Calculations on Sr2Cu4ZnSi3 (P-4m2, no. 115) with HSE06 yield a D(E) averaged from about 0.4 eV below to about 0.4 eV above E_F of 0.336 states/eV per atom.

Calculations on neutral Ag on the Se site (Ag_Se) in AgGaSe2 (P-4m2, no. 115) (32-atom supercell) with LAK yield a net μ_spin per cell of 1 μB and a largest local spin magnetic moment μ_spin of 0.135 μB.

Calculations on a (10-10)-oriented VAl5 surface (P6322, no. 182) (film thickness 4.2 Å) with PBEsol (remark: doubtful) yield a spin polarization ratio near the Fermi energy of 6.28 %.

With HSE12s, we obtain for the (0001) surface of Ag3Zn3In (P63/m) (9.3 Å film) (remark: doubtful: it includes the strain energy of another functional's geometry) a specific surface energy of 0.68 J m⁻².

With PBEsol, we obtain for Zn3V2O8 (R-3m, no. 166) a C33 of 229.9 GPa, a C44 of 50.22 GPa, a maximum phonon frequency at Γ (simulation cell) of 841.6 cm⁻¹, a Poisson's ratio from the Hill-averaged bulk and shear moduli of 0.334, a v_L (polycrystal) of 6.338 km s⁻¹ and a v_t (polycrystal) of 3.162 km s⁻¹.

Calculations on CaPdZn2Ge (C2, no. 5) with SOGGA yield a D(E) averaged from about 0.4 eV below to about 0.4 eV above E_F of 0.464 states/eV per atom.

With HSE06, we obtain for a 2D form of Mn2GeBr6 (C2/m, no. 12) (1L) (remark: doubtful: it includes the strain energy of another functional's geometry) a formation enthalpy of -1.12 eV per atom.

With HSE06+D3(BJ), we obtain for HfTaSe2Te2 (C2/m) a D(E) averaged from about 0.4 eV below to about 0.4 eV above E_F of 0.366 states/eV per atom.